DFT results

According to r2SCAN, a (110)-oriented tetragonal indium tantalate surface [I41md] has a surface energy of 1.14 J/m².